Calculated properties

r2SCAN+rVV10 run on 4H-SiC(000-1) (top C atoms each bonded to one H) after replacing 1.0 H/nm² with I, 0.98 nm² surface cell (remark: on the hexagonally stacked one of this polytype's two terraces) finished: mean Bader charge (added I bonded to 1 C) = -0.05 e, mean I-C bond length (added I bonded to 1 C) = 2.192 Å